rubidium tin bromide(010) slab [Pnma, #62], against: TiO2; band alignment (HSE06, as a correction to r2SCAN+rVV10); barrier for electrons from rutile TiO2 by HSE06 at the most stable face 1.94 eV; barrier for holes from rutile TiO2 by HSE06 -3.77 eV; limiting barrier from rutile TiO2 by HSE06 -3.77 eV
I9Rb3Rh2(01-12) slab [R-3c, #167]; band alignment (HSE06, as a correction to r2SCAN+rVV10) (remark: about 0.7 eV more on a face of like energy); barrier for electrons from rutile TiO2 by HSE06 at the most stable face 0.59 eV
niobium trisulfide-I(001) slab [P-1, #2], against: TiO2; band alignment (HSE06, as a correction to r2SCAN+rVV10); barrier for electrons from rutile TiO2 by HSE06 at the most stable face 0.68 eV; barrier for holes from rutile TiO2 by HSE06 -2.97 eV; limiting barrier from rutile TiO2 by HSE06 -2.97 eV
stannite-type CdCu2SiTe4(001) slab, against: TiO2; band alignment (HSE06, as a correction to r2SCAN+rVV10); barrier for electrons from rutile TiO2 by HSE06 at the most stable face 1.28 eV; barrier for holes from rutile TiO2 by HSE06 -3.38 eV; limiting barrier from rutile TiO2 by HSE06 -3.38 eV
ordered CdGe0.25Si0.75Sb0.25As1.75(110) slab [P1, #1], against: TiO2; band alignment (HSE06, as a correction to r2SCAN+rVV10); barrier for electrons from rutile TiO2 by HSE06 at the most stable face 0.80 eV; barrier for holes from rutile TiO2 by HSE06 -3.13 eV; limiting barrier from rutile TiO2 by HSE06 -3.13 eV
AlCNSi(11-20) slab [P3m1, #156], against: TiO2; band alignment (HSE06, as a correction to r2SCAN+rVV10); barrier for electrons from rutile TiO2 by HSE06 at the most stable face 2.19 eV; barrier for holes from rutile TiO2 by HSE06 -3.60 eV; limiting barrier from rutile TiO2 by HSE06 -3.60 eV